Computed values

compound; symmetry; method; remark; result
TiTa2O7; C2/c, monoclinic; DFT (PBE); -; formation energy from the elements -2.87 eV per atom
(PH3F)(BF4); R3; HSE06+D3; -; calculated band gap 8.74 eV
CuAs2Cl; C2/m, monoclinic; r2SCAN meta-GGA; -; formation energy from the elements -0.33 eV per atom
ThMn2B2; I4/mmm, tetragonal; r2SCAN meta-GGA; -; calculated band gap 0.00 eV
PbSe; R-3; r²SCAN+rVV10; -; magnetic moment 0.00 μB per atom
Na5NpO6; C2/m; r2SCAN meta-GGA; -; "density 4.83 g cm⁻³; ΔE vs. competing phases -40 meV atom⁻¹; cohesive energy E_c 4.50 eV per atom"
U3GeN4; P4/mmm, tetragonal; r2SCAN meta-GGA; the crystal is unstable; energy release (−ΔE) for reaction with water ice 2.42 eV per molecule
SrYbSn; Pnma, orthorhombic; DFT (PBE); -; volume per atom 34.8 Å³ per atom